BiAsTe3 (space group #160) by HISS+SOC -> theoretical band gap 0.19 eV
RhNi2Cu2Al5 (space group #99), +1% biaxial strain in the (001) plane by hybrid DFT (HSE06) -> theoretical band gap 0.00 eV